DFT results

At the r²SCAN+D3(BJ)-ATM level, a 2D sheet of MoWSe4 (#59) (N = 2 layers) shows a cleaving energy of 0.33 J/m².